Computed values

At the r2SCAN+rVV10 level, a lone Zn ad-atom on Ni(100) (remark: this method missed its lab check on barriers) shows a surface migration energy by the hopping mechanism, easiest direction of 0.509 eV.

At the RPBE level, a lone Cu adatom on the Ti-alloyed Al(111) surface, with Ti in 25% of top-layer sites (remark: not checked against measurements; the adatom is metastable, as it's lower once it enters or rearranges the surface; the added element's arrangement is assumed) shows a surface migration energy by the hopping mechanism, easiest direction of 0.171 eV.

According to RPBE, a single P adatom on clean TaC(100) (remark: the same calculation in r2SCAN+rVV10 missed its lab check on barriers) has a surface migration energy by the hopping mechanism, easiest direction of 0.844 eV.

According to HSE06//r2SCAN+rVV10, a lone Mn adatom on the H-terminated diamond(111) surface, one H per top-layer C atom (remark: the same calculation in r2SCAN+rVV10 missed its lab check on barriers) has a surface migration energy by the hopping mechanism, easiest direction of 0.013 eV.

At the RPBE level, an isolated Ru adatom on Ir(111) covered with 0.25 ML of C (remark: not checked against measurements; the added element's arrangement is assumed) shows a surface migration energy by the hopping mechanism, easiest direction of 1.426 eV.

According to r2SCAN+rVV10 in VASP, a single Zn adatom on clean InAs(110) (remark: this method missed its lab check on barriers) has a surface migration energy by the hopping mechanism, easiest direction of 0.487 eV.

At the PBEsol level, a single Ti adatom on bare anatase TiO2(101) (remark: the same calculation in r2SCAN+rVV10 missed its lab check on barriers; the adatom is metastable, as it's lower once it enters or rearranges the surface; it may sink or react before it hops) shows a surface migration energy by the hopping mechanism, easiest direction of 1.834 eV.

At the r2SCAN+rVV10 level, a single H adatom on monolayer 1T-ZrS2 (remark: this method missed its lab check on barriers; may depend on the cell and k-mesh) shows a surface migration energy by the hopping mechanism, easiest direction of 0.623 eV.

At the rev-vdW-DF2 level, an isolated Au adatom on monolayer WSe2 under 1.5% biaxial tensile strain (remark: the same calculation in r2SCAN+rVV10 missed its lab check on barriers) shows a surface migration energy by the hopping mechanism, easiest direction of 0.047 eV.

At the PBEsol level, a lone Mn ad-atom on Pd(100) (remark: the same calculation in r2SCAN+rVV10 missed its lab check on barriers) shows a surface migration energy by the hopping mechanism, easiest direction of 0.845 eV and a surface exchange barrier of 0.805 eV.

According to rev-vdW-DF2, P on 1L 1T-HfS2 (one adsorbed atom) (remark: the same calculation in r2SCAN+rVV10 missed its lab check on barriers) has a surface migration energy by the hopping mechanism, easiest direction of 0.297 eV.